crystal; symmetry; functional; theoretical Eg (direct) [eV]; theoretical band gap with SOC [eV]
triclinic Mo6LiNa3Se8; P-1, triclinic; HSE; 1.96; 1.78